When ordered Sn0.5Ge0.5 [P63/mmc] is calculated with PBEsol (remark: doubtful: it includes the strain energy of another functional's geometry), the energy relative to the I-4m2 phase is 48.66 meV/atom.